reaction of HfH₃I with H₂ to form HfH₄ and HI in the gas phase
functional: ωB97X-D3(BJ)
Hf-H bond length in the first product (bond formed by the reaction): 1.85 Å
Hf-H Mayer BO (bond formed, product 1): 0.96
Hf Hirshfeld charge (first product): 0.76 e
r(H–I) for the bond formed in the second product: 1.61 Å
Mayer bond order of the second product's new hydrogen–iodine bond: 0.99

exchange reaction HfI₄(g) + GeH₄(g) → HfHI₃(g) + GeH₃I(g)
functional: ωB97X-D3(BJ)
Hf-H bond length in the first product (bond formed by the reaction): 1.82 Å
Hf-H Mayer BO (bond formed, product 1): 0.99
Hf Hirshfeld charge (first product): 0.46 e
r(Ge–I) for the bond formed in the second product: 2.49 Å
Mayer bond order of the second product's new germanium–iodine bond: 1.04
net charge on Ge in the second product from Hirshfeld population analysis: 0.27 e